Calculated properties

Task: estimate the derived from HSE06, and from the study of self-trapping (r2SCAN, with the carrier's self-interaction removed), with any spin-orbit correction result for bismutocolumbite (bismuth niobate).
Answer: calculated band gap (including any spin-orbit correction) minus the self-trapped electron level depth 3.20 eV

Q: What does DFT (PBEsol) give for SnCu2SeS2 [Imm2]?
A: The average surface energy γ_avg of the Wulff particle is 0.368 J/m2, the percentage area of the main crystallographic form in the equilibrium habit is 48 %, the particle flatness (Wulff model) is 1.08, the particle elongation (Gibbs–Wulff construction) is 1.15, the sphericity of the Wulff shape is 0.90 and the formation energy of a 5 nm nanoparticle is -0.264 eV/atom.

Q: What does r2SCAN meta-GGA give for Ru2MgSc3 [P4/mmm]?
A: The theoretical density is 5.30 g/cm³, the E_compound − E_competing phases is -7 meV per atom, the atomisation energy per atom is 4.88 eV/atom and the DOS at EF is 0.60 per eV per atom.

Q: What does r2SCAN meta-GGA give for L12 Ru3Nb?
A: The formation energy per atom is -0.1 eV/atom.